First-principles data

Fe8Rh3Al (Pm) by r²SCAN → calculated band gap 0.00 eV
LaCuS2 (P21/c) by DD-r²SCANH with spin-orbit coupling → calculated band gap 2.33 eV
Ti2VH7 (P-3m1) by PBEsol → calculated band gap 0.00 eV
Li3ScBi2 (I-42d) by HSE06 → calculated band gap 1.55 eV
AgCSO3F3 (R3) by r²SCAN → calculated band gap 4.12 eV
Lu4Ta2O11 (Cm) by DD-r²SCANH with spin-orbit coupling → calculated band gap 6.24 eV
Tl2Ag2TeS (Pm) by HSE06 → calculated band gap 0.77 eV
B2P3 (Pm) by r²SCAN+rVV10 → calculated band gap 0.81 eV